Computed values

When Sb_2 cluster on monolayer WSe₂ (unreacted adsorbed state) is calculated with DFT-PBEsol (remark: the same calculation in r2SCAN+rVV10 missed its lab check), the energy of the heaped or upright form less the flat-lying form is 0.03 eV.
We ran DFT-PBEsol on Ta_2 cluster on monolayer WS₂ (unreacted adsorbed state) (remark: the same calculation in r2SCAN+rVV10 missed its lab check; a much lower form may have been missed; rests on an intact structure that is metastable against reacting with the surface; the heaped form may be barely stable, or a saddle) and found that its energy of the heaped or upright form less the flat-lying form is 1.35 eV.
We ran r2SCAN+rVV10 on Ni_5 cluster adsorbed on bare tetragonal W₂N(001) adopting the β-Mo₂N structure (unreacted adsorbed state) (remark: this method missed its lab check; rests on an intact structure that is metastable against reacting with the surface; the slab's magnetism may be an artefact; the surface is metastable, as it has a lower form) and found that its energy of the heaped or upright form less the flat-lying form is 1.45 eV.
We ran DFT-PBEsol on a 6-atom Ru cluster on bare RuAl(110) (unreacted with the surface) (remark: the same calculation in r2SCAN+rVV10 missed its lab check; a larger cell may hold a lower, longer shape) and found that its energy of the heaped or upright form less the flat-lying form is 0.87 eV.
We ran RPBE on Ru6/Ag(111) (unreacted adsorbed state) (remark: the same calculation in r2SCAN+rVV10 missed its lab check) and found that its energy of the heaped or upright form less the flat-lying form is -1.01 eV.
When a 6-atom Pd cluster on Ta(110) (unreacted with the surface) is calculated with RPBE (remark: the same calculation in r2SCAN+rVV10 missed its lab check), the energy of the heaped or upright form less the flat-lying form is 2.06 eV.
We ran rev-vdW-DF2 on 2-atom Ag cluster on CH₃-covered Si(111) with full coverage of one CH₃ on each top-layer Si atom (unreacted adsorbed state) (remark: the same calculation in r2SCAN+rVV10 missed its lab check; may include a change of the surface itself; the flat form may be barely stable, or a saddle) and found that its energy of the heaped or upright form less the flat-lying form is -0.08 eV.
When the clean TiC(100) surface with an adsorbed Ru_3 cluster (unreacted adsorbed state) is calculated with DFT-PBEsol (remark: the same calculation in r2SCAN+rVV10 missed its lab check; rests on an intact structure that is metastable against reacting with the surface), the energy of the heaped or upright form less the flat-lying form is 1.97 eV.